chlorine azide (space group Cmc2₁) was studied in TASK (remark: doubtful), where its direction-averaged hole mass m_h (harmonic mean) equals 7.154 m_e.

Sr2LaNbO6 (space group C2/m) was studied in PBEsol, where its direction-averaged hole mass m_h (harmonic mean) equals 3.280 m_e, its Hill shear modulus equals 46.45 GPa, its VRH-averaged elastic modulus E equals 124.7 GPa, its Poisson's ratio (Voigt–Reuss–Hill average) equals 0.343 and its polycrystalline P-wave velocity equals 5.884 km s⁻¹.